Calculated properties

* Cd2 S3 Te1 Zn2 (space group #160), (11$\bar{2}$0)-oriented surface, d$_{slab}$ = 8.1 Å: HSE06 conduction band minimum below the vacuum level 3.59 eV
* Hf2 S2 Se1 Te1 (space group #6), sheet, 1 layer thick: HSEsol (remark: doubtful) conduction band minimum below the vacuum level 5.00 eV
* InAlPSb (space group R3m), (11-20) surface, 8.4 Å film: HSE06 conduction band minimum below the vacuum level 3.77 eV
* pyrite-type ruthenium disulfide (space group #205), (110)-oriented surface, d$_{slab}$ = 7.9 Å: HSE06@PBE conduction band minimum below the vacuum level 4.65 eV
* RbAuBr$_{4}$ (rubidium tetrabromoaurate) (space group #14), (001)-oriented surface, d$_{slab}$ = 8.7 Å: PBEsol conduction band minimum below the vacuum level 5.13 eV
* LaO2 (space group Immm), (100) surface, 11.1 Å film: SG4 conduction band minimum below the vacuum level 1.81 eV
* Cl6 Ge1 K1 V1 (space group #149), (11$\bar{2}$0)-oriented surface, d$_{slab}$ = 6.5 Å: PBEsol conduction band minimum below the vacuum level 4.56 eV
* Br2 Pb3 S2, (001) film, thickness ≈ 8 Å, indices referred to the ordered cell, Cl substituted for the outermost Br: HSE06 conduction band minimum below the vacuum level 3.41 eV
* Ba1 O3 Pd1 (space group #12), (010)-oriented surface, d$_{slab}$ = 5.6 Å: PBEsol conduction band minimum below the vacuum level 3.29 eV
* Al2 As5 B2 In1 (space group #160), (11$\bar{2}$0)-oriented surface, d$_{slab}$ = 3.8 Å: HISS conduction band minimum below the vacuum level 3.82 eV
* C1 Ge2 Si2 (space group #8), (010)-oriented surface, d$_{slab}$ = 3.6 Å: r²SCAN+rVV10 conduction band minimum below the vacuum level 4.22 eV
* Bi3 S6 Sb1, (110) film, approximately 8 Å thick, indexed in the unit cell of the ordered structure: PBEsol conduction band minimum below the vacuum level 4.38 eV
* S10 Ti2 Zr3 (space group #12), sheet, 1 layer thick: r²SCAN+D3(BJ) conduction band minimum below the vacuum level 5.64 eV
* Pb1 Te2 Zn1 (space group #156), sheet, 2 ML: rVV10 conduction band minimum below the vacuum level 4.70 eV
* Li2 N2 Ti1 (space group #164), (11$\bar{2}$0)-oriented surface, d$_{slab}$ = 6.1 Å: GAM conduction band minimum below the vacuum level 2.11 eV
* Hf1 Mg1 O6 Y2 (space group #14), (010)-oriented surface, d$_{slab}$ = 11.3 Å: HISS conduction band minimum below the vacuum level 2.02 eV
* Pb2HfRuO6 (space group I4/m), (100) surface, 5.6 Å film: r²SCAN (remark: doubtful: the run may have ended in a false, metastable or unconverged electronic or spin state) conduction band minimum below the vacuum level 4.29 eV
* Bi1 Cs1 Sr1 (space group #129), (100)-oriented surface, d$_{slab}$ = 11.4 Å: LDA conduction band minimum below the vacuum level 2.57 eV
* Mg6SSe5 (space group C2/m), (010) surface, 5.7 Å film: HSE06 conduction band minimum below the vacuum level 4.06 eV
* SbSe2, S substituting for Se (3-fold site) in a sheet, 1 in 48: r²SCAN conduction band minimum below the vacuum level 3.93 eV
* Ag1 Ba1 F5 (space group #2), (010)-oriented surface, d$_{slab}$ = 13.5 Å: r²SCAN conduction band minimum below the vacuum level 6.60 eV
* BiSeBr (bismuth selenobromide) (space group #156), sheet, 1 layer thick: rVV10 (remark: doubtful) conduction band minimum below the vacuum level 4.78 eV
* Al1 Ge2 O6 Ta1 (space group #146), sheet, 2 ML: vdW-DF-C09 (remark: doubtful) conduction band minimum below the vacuum level 3.17 eV
* Ce1 S6 Y3 (space group #11), (010)-oriented surface, d$_{slab}$ = 3.9 Å: HSE06 (remark: doubtful: this k-mesh is coarse for a metal) conduction band minimum below the vacuum level 3.24 eV
* Al4 In1 Sb5 (space group #82), (100)-oriented surface, d$_{slab}$ = 19.7 Å: TASK conduction band minimum below the vacuum level 4.05 eV
* Cs1 Na1 Po1 (space group #129), (100)-oriented surface, d$_{slab}$ = 13.4 Å: TASK conduction band minimum below the vacuum level 0.37 eV
* Ga3AlPSb3, (11-20) film, about 8 Å thick (on the ordered crystal's own axes): r²SCAN conduction band minimum below the vacuum level 3.91 eV
* GaAlS2Se (space group Cm), (010) surface, 5.6 Å film: HSE06 (remark: doubtful: the cells may differ in a second way, such as a distortion that only some of them made, so their differences needn't come from the stated change) conduction band minimum below the vacuum level 3.73 eV
* Cr2 Ga1 Se8 V2 (space group #44), (110)-oriented surface, d$_{slab}$ = 15.1 Å: HSE06 (remark: doubtful: this k-mesh is coarse for a metal) conduction band minimum below the vacuum level 4.91 eV
* Ba$_{2}$Si (dibarium silicide) (space group #62), (010)-oriented surface, d$_{slab}$ = 13.2 Å: WC conduction band minimum below the vacuum level 0.94 eV
* Ga2AsSb (space group Pmn21), (100) surface, 4.2 Å film: HSE06 conduction band minimum below the vacuum level 3.60 eV
* Be1 P2 Rb4 (space group #166), (11$\bar{2}$0)-oriented surface, d$_{slab}$ = 11.5 Å: r²SCAN conduction band minimum below the vacuum level 1.55 eV